First-principles data

CuTa2Sb3 [P-4m2] by DFT (r2SCAN) -> volume 19.7 Å³/atom
Hf2MoN3 [Immm] by DFT-PBEsol -> volume 10.9 Å³/atom